DFT results

formula  space group  case  method  remark  result
the gas-phase reaction Al(dmap)Cl2 → Al(dmap)Cl + Cl  -  dmap: 1-dimethylamino-2-propoxide  ωB97M-V//PBE0-D3(BJ)  not checked against measurements  molar enthalpy of reaction at 298 K 539.2 kJ/mol
otherwise uncovered (110) surface of AlAs  -  reaction PH3(g) + CH3* → PH2* + CH4(g) (exchange with a surface group; the molecule's H atom bonds to the surface group's C atom, and the rest of the molecule stays on the surface) at a surface Al atom, next to an H-covered As atom, in-plane cell area 1.36 nm²  r²SCAN+rVV10  not checked against measurements  ΔE_ads before reaction (negative if bound) -1.12 eV; ΔE_rxn from the separated reactants to the separated products -0.60 eV; reaction energy to the adsorbed product state, referenced to the separated reactants, before desorption -0.87 eV; desorption energy of the gaseous product 0.27 eV
charge-compensated Mn-doped tetragonal HfO₂ (P42/nmc) with Mn on 3.12% of cation sites and vacancies on 1.56% of O sites  -  unstressed, disorder represented by a single Hf₃₁MnO₆₃ quasirandom cell  r2SCAN  the same calculation in r2SCAN+rVV10 missed its lab check; the tetragonal cell has distorted in this method  total energy relative to the ferroelectric orthorhombic phase (Pca21) 61.8 meV per formula unit
adsorbed Ta(CO)₄ on Si-terminated TaSi₂(101̄2)  -  -  RPBE//rev-vdW-DF2  the same calculation in rev-vdW-DF2 missed its lab check; the surface itself rearranges  formation energy (reference phases: Ta(s), CH₄(g), H₂O(g), H₂(g)) 7.61 eV
a-SiO₂ slab with 4.1 surface OH per nm²  -  reaction O-H* + HfCl4 → O-HfCl3* + HCl at a full inhibitor layer of CF3COOH (bound by CF3COOH + OH* → C2O2F3* + H2O; 3.4 per nm²), less one molecule per cell,, at a gas pressure of 10 Pa, in a 1.45 nm² simulation cell  transition-state theory on r²SCAN+rVV10  not checked against measurements; one patch of a glass that a learned potential made; the slab has a lower form; with estimated vibrations  Arrhenius Ea of the reaction from the adsorbed state at 250 °C 0.59 eV; log10 of the forward prefactor in s⁻¹ at 250 °C, with the adsorbed state as the initial state 13.1; log10 of the rate constant from the adsorbed state in s⁻¹ at 250 °C 7.5; log10 of the reverse rate constant in s⁻¹ at 250 °C 12.1; decadic logarithm of the reaction probability per incident molecule at 250 °C -1.1
Mo(110) (clean surface)  -  O atom (in CO; bonded to C, and to 2 Mo of the surface) of the adsorbed product of the step Ru(dmbd)(CO)3 → Ru(dmbd)(CO)2* + CO* (dmbd = 2,3-dimethylbutadiene), adsorption density 0.89 nm⁻²  r²SCAN+rVV10  the product may have lower forms  internuclear distance of the oxygen-carbon bond 1.28 Å; shortest adsorbate–surface O–Mo distance 2.30 Å; length of the longest bond from oxygen to surface molybdenum 2.32 Å; height along the surface normal, measured from the adsorbate-free slab's topmost heavy atom 1.9 Å
fivefold site on the (011̄2) surface of GaF₃  -  reaction Ga* + PMe3(g) → Ga(PMe3)* at a top Ga atom (originally bonded to 5 F), simulation cell with a 2.01 nm² cross-section parallel to the surface  rev-vdW-DF2//r²SCAN+rVV10  not checked against measurements  energy change on ligand uptake -2.37 eV
aqueous conversion of [B(C2H4NO2)(OH)2] (tetrahedral, singlet, ligand bound by 1 amine N and 1 carboxyl O) to [B(C2H5NO2)(OH)3] (tetrahedral, singlet, ligand bound by 1 carboxyl O, protonated at amine N)  -  balanced by liquid water; ligand, in any protonation state: glycinate  r²SCAN-D4/SMD//B3LYP-D4 with no outer waters  not checked against measurements  standard Gibbs energy change (ΔG°, 25 °C) 18.4 kJ/mol
CH₃CH(CH₂)CH₃ ligand dissociation on Al/Co-terminated CoAl(110) (Al(CH₃CH(CH₂)CH₃)F* → AlF* + CH₃CH(CH₂)CH₃*)  -  -  r²SCAN+rVV10//rev-vdW-DF2  the same calculation in rev-vdW-DF2 missed its lab check; the slab's lower magnetic state isn't used  energy barrier for the surface reaction from the adsorbed initial state 0.11 eV
reaction EtCpH* → (EtCp)* + H* on Al/Ir-terminated IrAl(110)  -  EtCpH: 1-ethylcyclopentadiene  harmonic transition-state theory on optB88-vdW//rev-vdW-DF2  the same calculation in rev-vdW-DF2 missed its lab check on barriers  log10(k1/s⁻¹), forward step, T = 200 °C 3.4; log10(k1/s⁻¹), forward step, T = 300 °C 5.1; log10(k1/s⁻¹), forward step, T = 400 °C 6.3; log10(k_rev/s⁻¹) at 300 °C, per site at unit coverages 2.4; log10 of the reactive sticking probability at 300 °C 0.0
amorphous-phase InGaZnO₄  -  O atom (bonded to 3 In and 1 Zn; 3.33 Å from the defect) at an O vacancy (charge 0; the missing O was bonded to 3 In and 1 Ga; nearest metals In at 1.8 Å, In at 2.0 Å, In at 2.2 Å, Ga at 2.4 Å and Ga at 3.3 Å)  r2SCAN  not checked against measurements; a learned potential made the glass; with the core hole its sign may differ  O 1s binding energy shift without final-state effects, relative to the O average in the defect-free film -0.01 eV; initial-state oxygen 1s core-electron binding energy minus that of the same atom without the defect -0.04 eV
unmodified tungsten (110)  -  ordered monolayer of the thiol C2H6S (R-SH → RS* + ½ H2, R = ethyl), 4.72 × 10¹⁴ molecules/cm², 1 per cell  rev-vdW-DF2  not checked against measurements  reaction energy per molecule relative to the uncoated surface and gas-phase molecules (negative = favorable) -2.51 eV; reaction energy per unit area relative to the uncoated surface and gas-phase molecules (negative = favorable) -11.8 eV/nm²; WF of the uncoated surface 5.10 eV
gaseous AlCpMe2⁻  -  doublet, rearranged, anion of: (cyclopentadienyl)dimethylaluminium  ωB97X-D3(BJ)  the ion is at best metastable  E_ZPE 4.171 eV
atomic H adsorbed on hydroxylated monoclinic HfO2(-111), with 2.3 terminal OH, 2.3 bridging OH and 2.3 H2O per nm²  -  0.76/nm² coverage  r²SCAN+rVV10  -  net charge of the adsorbed species by Bader partitioning 0.48 e; adsorption-induced vacuum level shift 0.12 eV; adsorbate magnetic moment, Hirshfeld spin analysis, magnitude 0.09 μ_B
gaseous ZrMe4  -  name: tetramethylzirconium  ωB97M-V without VV10//ωB97X-D3(BJ)  not checked against measurements  mean static electronic polarisability 15.1 Å³
Cl_O in amorphous In-Ga oxide (In:Ga = 1:1)  -  O site, original bond lengths 2.02 Å (Ga) and 2.09, 2.17, 2.33 Å (In), Fermi energy at the CBM, relative to ½Cl₂ and ½O₂  HISS  a learned potential made the glass; not checked against measurements; one site in one model; the ion has left its site, so it's more like an interstitial near a neutral vacancy  energy required to form the defect in charge state -1 2.44 eV
MgO  Fm-3m  slip by 1/2[1-10] on (111)  r2SCAN  -  modulus of the Burgers vector for this slip 2.973 Å
unmodified ruthenium (0001)  -  ordered monolayer of the thiol C12H26S (R-SH → RS* + ½ H2, R = dodecyl)  r²SCAN+rVV10 on rev-vdW-DF2 geometries  not checked against measurements; a small difference, which magnifies errors  ΔE_rxn per additional molecule for a coverage change from 3.97 to 4.54 nm⁻² (exothermic if negative) -3.6 eV; ΔE_rxn per additional molecule for a coverage change from 4.54 to 5.29 nm⁻² (exothermic if negative) -2.5 eV
Be-Zr co-doped wurtzite AlN with 16.7% Be and 16.7% Zr on the cation sites  -  unstressed, disorder represented by a single Al₃₂Be₈Zr₈N₄₈ quasirandom cell  r2SCAN  -  static dielectric constant perpendicular to c at fixed strain 10.87; low-frequency dielectric constant for E ∥ c, clamped cell 15.28
thermally activated ALD of Al₃Ta on aluminum-terminated Al₃Ta(110) with Ta(CH₃)₃Cl₂ in the first half-cycle and Al(CH₃CH(CH₂)CH₃)3 in the second  -  doses: 10 Pa for 2 s then 100 Pa for 10 s, with 5 s purges  a mean-field microkinetic model on RPBE//rev-vdW-DF2 (worse than guessing on published processes)  this model missed its lab check; growth from the precursor alone may be false; the model has no sink for the precursor's carbon, so any that stays limits growth; saturation is unsure, as dense layers rebuild the surface; no growth of Al3Ta; that may be false, as this functional puts deposition too far uphill  net areal density of Al atoms added per cycle at 400 °C 0.00 atoms/nm²; net areal density of Ta atoms added per cycle at 400 °C 0.00 atoms/nm²
GaP  -  Sn atom occupying a P lattice site, 1×10²⁰ cm⁻³ of defects in the -1 charge state, neglecting phonon-carrier scattering  HSE06 (partly with r²SCAN force constants) + T-matrix and Boltzmann transport  the same calculation in r2SCAN missed its lab check on dopants that give free carriers; the defect's scattering is probably a little low  phonon thermal conductivity kph at 300 K for a Casimir length of 20 nm 6.40 W m⁻¹ K⁻¹; phonon thermal conductivity kph at 300 K for a Casimir length of 100 nm 13.4 W m⁻¹ K⁻¹; phonon thermal conductivity kph at 300 K for a Casimir length of 1000 nm 24.2 W m⁻¹ K⁻¹
Ca₃Ir₄Ge₄  I4̄3m, cubic  DFT-r2SCAN optimised crystal structure  r²SCAN + spin-orbit coupling  -  G/A (ballistic) across (001) 0.225 ×10¹⁵ S/m²; G/A (ballistic) across (110) 0.227 ×10¹⁵ S/m²; G/A (ballistic) across (111) 0.226 ×10¹⁵ S/m²
neutral C atom interacting with a neutral Hg atom in vacuum  -  pair energy minus the sum of the isolated-atom energies, lowest state found  scalar-relativistic PBE0  not checked against measurements  interatomic potential at 1.8 Å -0.094 eV; interatomic potential at 2 Å -0.727 eV
Si  -  Fe in an interstitial position, charge +1, spin 3/2, about C3v symmetry, nucleus: Si with 4 Si at 2.33 to 2.39 Å and 1 Fe at 2.47 Å, 2.47 Å from the atom with the most spin  DD-PBE0 on HSE06 geometries  the isotropic part lacks core polarization  isotropic hyperfine constant a(²⁹Si) 4.31 MHz; ²⁹Si anisotropic HFCC A_aniso (A∥ = A_iso + 2A_aniso) 1.10 MHz